[GFN1-xTB (tight binding)] InGaN2 (Cm), +3% uniaxial strain along [001], other dimensions held: energy relative to the unstrained cell = 6.712 meV/atom, uniaxial stress, positive in tension = 4.705 GPa
[LDA] ReTaB4 (P-6m2): density = 12.54 g/cm³, mean distance to the nearest neighbour = 1.916 Å, lattice constant a = 2.992 Å, lattice constant c = 14.02 Å, mean distance from the Ta site to its 10 nearest neighbours = 2.371 Å
[PBEsol] Al3P2As (P3m1), +0.75% uniaxial strain along [0001]: energy relative to the unstrained cell = 0.492 meV/atom, uniaxial stress, positive in tension = 1.038 GPa
[LAK] 3C-gallium monophosphide, on the lattice of AlP: computed smallest direct gap = 2.693 eV; vs measured: unstrained GaP (F-43m): smallest direct gap = 2.78 eV (298 K, at zone centre)
[PET-OMat-S (machine-learned potential)] MnCoPtPd (Pmm2), -1.5% uniaxial strain along [100]: energy relative to the unstrained cell = 2.007 meV/atom, uniaxial stress, positive in tension = -3.075 GPa
[SevenNet-0 (machine-learned potential)] TiZr2HfSi8 (Cm): bulk modulus = 133 GPa
[PBE+D3] Zn3S2Se (R3): hole mass (harmonic mean over directions) = 0.372 m_e
[PBEsol] GaAl3P3As (Cm), -1% biaxial strain in the (001) plane: mean electron mass = 0.33 m_e